formula  symmetry  system  theory  result
Sr₂NiO₃F  P4/nmm, No. 129  -  LDA  density of states within about 0.4 eV of the Fermi level 0.408 states/eV per atom; spin polarisation near the Fermi level 0.64 %; largest spin moment on one atom 0.586 μB
Sr₂LaFe₃O₉  P3̄m1, No. 164  -0.5% (0001) biaxial strain  r2SCAN  calculated band gap 0.0 eV
ZrTi5N8  Cmmm  -  MACE-MPA-0 (machine-learned potential)  lowest optical phonon at the zone centre (negative if imaginary) -273.3 cm⁻¹
CaV7O12  Im-3  -  PBEsol  density of states within about 0.4 eV of the Fermi level 0.771 states/eV per atom; spin polarisation near the Fermi level 96.69 %; largest spin moment on one atom 2.080 μB